Simulation summary

tetragonal PtCr in P4/mmm by DFT (PBEsol) → lattice constant a 2.655 Å, cell length c 3.818 Å, density 15.24 g/cm³, mean NN distance 2.655 Å, shortest center-to-vertex distance in the Pt coordination polyhedron 2.655 Å, distance from platinum to the furthest atom in its first coordination sphere 2.678 Å